First-principles data

The reaction MoCl5 → MoCl4* + Cl* at a full inhibitor layer of bis(dimethylamino)dimethylsilane (bound by SiMe2(NMe2)2 + H* → SiC4H12N* + C2H7N; 1.8 per nm²), less one molecule per cell, on amorphous Al₂O₃ film surface with an areal OH density of 7.2/nm² (A = 1.11 nm² per cell) was studied in rev-vdW-DF2//r²SCAN+rVV10 (remark: not checked against measurements; one patch of a glass that a learned potential made; the slab has a lower form), where its ΔE‡ relative to the separated reactants equals -0.76 eV, its E_a from the adsorbed state equals 0.73 eV, its change in transition-state energy due to the inhibitor (inhibited − uninhibited, most favorable site on each) equals 0.65 eV and its energy of the adsorbed products relative to the separated reactants equals -1.17 eV.
Within r²SCAN+rVV10, the reaction O-H* + Ru(cymene)(chd) → O-Ru(chd)(cymene·H)* (Ru(cymene)(chd) = (1,3-cyclohexadiene)(p-cymene)ruthenium) at a full inhibitor layer of bis(dimethylamino)dimethylsilane (bound by SiMe2(NMe2)2 + H* → SiC4H12N* + C2H7N; 2.1 per nm²) on amorphous SiO₂ film surface with an areal OH density of 4.1/nm² (A = 1.45 nm² per cell) (remark: not checked against measurements; from a constrained structure, not a true saddle; one patch of a glass that a learned potential made; the slab has a lower form) is found to have a ΔE‡ relative to the separated reactants of 1.38 eV, an E_a from the adsorbed state of 2.21 eV and a change in transition-state energy due to the inhibitor (inhibited − uninhibited, most favorable site on each) of 1.09 eV.
Within optB88-vdW//r²SCAN+rVV10, the reaction MoOCl4 → MoOCl3* + Cl* at a full inhibitor layer of butanal (bound by butanal → C4H7O* + ½ H2; 5.9 per nm²) on Mo (110), bare (A = 1.54 nm² per cell) (remark: not checked against measurements; an unconfirmed saddle; the inhibitors move aside, over an unknown barrier) is found to have a ΔE‡ relative to the separated reactants of 0.10 eV.
The reaction [C2H3O2]* + RuCp2 → C5H5* + [C2H3O2]Ru(C5H5)* (RuCp2 = bis(cyclopentadienyl)ruthenium) at a full inhibitor layer of acetic acid (bound by AcOH → C2H3O2* + ½ H2; 7.6 per nm²) on Ru (0001), bare (A = 1.57 nm² per cell) was studied in optB88-vdW//r²SCAN+rVV10 (remark: not checked against measurements; from a constrained structure, not a true saddle), where its ΔE‡ relative to the separated reactants equals 5.77 eV and its E_a from the adsorbed state equals 6.24 eV.
Within HSE06-D3(BJ)//r²SCAN+rVV10, the reaction [C5H7O2]* + Ru(dmbd)(CO)3 → [C5H7O2]Ru(dmbd)(CO)2* + CO (Ru(dmbd)(CO)3 = tricarbonyl(2,3-dimethylbutadiene)ruthenium) at a full inhibitor layer of acetylacetone (enol) (bound by Hacac + NH2* → C5H7O2* + NH3; 3.4 per nm²), less one molecule per cell, on amorphous Si₃N₄, surface groups: 4.3 NH₂/nm² + 4.3 NH/nm² (A = 1.16 nm² per cell) (remark: not checked against measurements; an unconfirmed saddle; its edge-sharing tetrahedra may be unusually reactive; one patch of a glass that a learned potential made; the slab has a lower form) is found to have a ΔE‡ relative to the separated reactants of 1.21 eV and an E_a from the adsorbed state of 1.91 eV.
Within rev-vdW-DF2//r²SCAN+rVV10, the reaction Ru(EtCp)(dmpd) → Ru(EtCp)* + dmpd* (Ru(EtCp)(dmpd) = (2,4-dimethylpentadienyl)(ethylcyclopentadienyl)ruthenium) at a full inhibitor layer of trimethoxy(propyl)silane (bound by Si(nPr)(OMe)3 → SiC5H13O2* + CH3O*; 1.7 per nm²) on pristine (100) surface of TiN (A = 1.78 nm² per cell) (remark: not checked against measurements; a structure isn't fully relaxed; from a constrained structure, not a true saddle) is found to have a ΔE‡ relative to the separated reactants of 4.84 eV and a change in transition-state energy due to the inhibitor (inhibited − uninhibited, most favorable site on each) of 4.46 eV.
The reaction Si-CH3 + CH3OH → Si-OCH3 + CH4 of one molecule with one Si-CH3 bond in Si₃₆N₂₂C₂₈H₅₄ model of a-SiCN:H at 39 at% H (minimum encountered when sampling such bonds) was studied in rev-vdW-DF2 on r²SCAN+rVV10 geometries (remark: barely checked against measurements; the glass is a bond-switching model; probably about 0.2 eV too low, to judge by coupled cluster on molecules), where its E(TS) − E(free molecule) − E(empty glass) equals 1.18 eV.
Within rev-vdW-DF2//r²SCAN+rVV10, the reaction Hf(NMe2)4 → C8H23HfN4* + H* (by C-H scission; Hf(NMe2)4 = tetrakis(dimethylamido)hafnium) at a full inhibitor layer of hexanethiol (bound by HexSH → C6H13S* + ½ H2; 6.1 per nm²), less one molecule per cell, on W (110), bare (A = 1.48 nm² per cell) (remark: not checked against measurements; from a constrained structure, not a true saddle; the inhibitors move aside, over an unknown barrier; the reference layer relaxed to a lower form) is found to have a ΔE‡ relative to the separated reactants of 5.62 eV, an E_a from the adsorbed state of 6.30 eV and a change in transition-state energy due to the inhibitor (inhibited − uninhibited, most favorable site on each) of 8.66 eV.
Within optB88-vdW//r²SCAN+rVV10, the reaction [C4H9S]* + Si2Cl6 → Cl* + [C4H9S]Si(SiCl3)Cl2 at a full inhibitor layer of butanethiol (bound by BuSH → C4H9S* + ½ H2; 6.1 per nm²) on Cu (111), bare (A = 1.48 nm² per cell) (remark: not checked against measurements; a surface atom is drawn up, over an unknown barrier; an inhibitor lifts off the surface, over an unknown barrier; from a constrained structure, not a true saddle) is found to have a ΔE‡ relative to the separated reactants of 2.18 eV and an E_a from the adsorbed state of 2.74 eV.
Within rev-vdW-DF2 on r²SCAN+rVV10 geometries, the reaction Si-H + H2 → Si-H + H2 of one molecule with one Si-H bond in a-SiC:H with 42 at.% H (modeled as Si₄₀C₄₄H₆₀) (one representative 1.5 Å bond, attacked Si coordinated by 1 H and 3 C, leaving H by 1 Si) (remark: barely checked against measurements; the glass is a bond-switching model; other bonds change too; probably about 0.2 eV too low, to judge by coupled cluster on molecules) is found to have an E(TS) − E(free molecule) − E(empty glass) of 2.57 eV and an energy barrier relative to the most stable pre-reaction complex at the bond of 2.06 eV.
Within rev-vdW-DF2//r²SCAN+rVV10, the reaction O-H* + Hf(MeCp)2Me(OMe) → O-Hf(MeCp)2(OMe)* + CH4 (Hf(MeCp)2Me(OMe) = methoxo(methyl)bis(methylcyclopentadienyl)hafnium) at a full inhibitor layer of bis(dimethylamino)dimethylsilane (bound by SiMe2(NMe2)2 + H* → SiC4H12N* + C2H7N; 1.7 per nm²), less one molecule per cell, on amorphous HfO₂ film surface with an areal OH density of 6.7/nm² (A = 1.19 nm² per cell) (remark: not checked against measurements; a spectator ligand has slipped on or left its metal; one patch of a glass that a learned potential made) is found to have a ΔE‡ relative to the separated reactants of 0.55 eV, an E_a from the adsorbed state of 1.78 eV, a change in transition-state energy due to the inhibitor (inhibited − uninhibited, most favorable site on each) of 0.95 eV, an energy of the adsorbed products relative to the separated reactants of -1.78 eV and a reaction energy between isolated reactants and isolated products of -1.57 eV.
Within rev-vdW-DF2//r²SCAN+rVV10, the reaction Ru(EtCp)2 → Ru(EtCp)* + EtCp* (Ru(EtCp)2 = bis(ethylcyclopentadienyl)ruthenium) at a full inhibitor layer of (dimethylamino)trimethylsilane (bound by SiMe3(NMe2) → SiC5H14N* + ½ H2; 2.0 per nm²), less one molecule per cell, on bare Co(0001) (1.47 nm² cell) (remark: not checked against measurements; from a constrained structure, not a true saddle) is found to have a ΔE‡ relative to the separated reactants of -0.04 eV, an E_a from the adsorbed state of 1.09 eV and a change in transition-state energy due to the inhibitor (inhibited − uninhibited, most favorable site on each) of 0.34 eV.
The reaction [C2H3O2]* + Hf(NMe2)4 → NMe2* + [C2H3O2]Hf(NMe2)3* (Hf(NMe2)4 = tetrakis(dimethylamido)hafnium) at a full inhibitor layer of acetic acid (bound by AcOH + OH* → C2H3O2* + H2O; 3.8 per nm²) on disordered RuO₂/Ru(0001) with 3.8 OH nm⁻², a stand-in for ruthenium's native oxide (A = 1.57 nm² per cell) was studied in optB88-vdW//r²SCAN+rVV10 (remark: not checked against measurements; from a constrained structure, not a true saddle; its electronic state is in doubt; one patch of a glass that a learned potential made; other bonds change too), where its ΔE‡ relative to the separated reactants equals -1.27 eV.